formula; functional; volume [Å³/atom]
olivine-type CaMnSiO4; r²SCAN; 12.7